First-principles data

transition-state theory on PBEsol with r2SCAN+rVV10's prefactor gives one Pt adatom on the Au(111) surface biaxially compressed by 1.5% (remark: not checked against measurements; only a scale, as the barrier is under 3 kT) a surface-diffusion hop rate per path, lowest-barrier direction, 400 °C of 2e+11 s⁻¹.
transition-state theory on RPBE with r2SCAN+rVV10's prefactor gives an individual Zr atom on the (0001) surface of Ru (remark: the same calculation in r2SCAN+rVV10 missed its lab check on barriers) a surface-diffusion hop rate per path, lowest-barrier direction, 25 °C of 1.9e+06 s⁻¹, a surface-diffusion hop rate per path, lowest-barrier direction, 100 °C of 3.3e+07 s⁻¹, a surface-diffusion hop rate per path, lowest-barrier direction, 250 °C of 8.2e+08 s⁻¹ and a surface-diffusion hop rate per path, lowest-barrier direction, 400 °C of 4.9e+09 s⁻¹.